DFT results

Crystal & Symmetry & System & Theory & Result \\
\hline
1T-chromium ditelluride & #164 & - & rev-vdW-DF2 & volume 25.3 A^3/atom \\
ZrCuGe & Pnma & (210) surface & r²SCAN & E$_{vac}$ − E$_{F}$ 4.24 eV \\
cubic Zr$_{4}$BN$_{3}$(100) surface & #221 & - & RPBE & RPBE-calculated adsorption energy E$_{ads}$ for CO -1.223 eV \\
hexagonal SnCuCo$_{2}$Ge & #187 & - & r2SCAN+rVV10 & maximum magnetic moment on an individual atom 1.41 Bohr magnetons; J$_{s}$ 0.00 T; magnitude of the spin polarization at the Fermi level 0.00 %; FM stabilisation energy against the most favourable competing order -25 meV per magnetic atom \\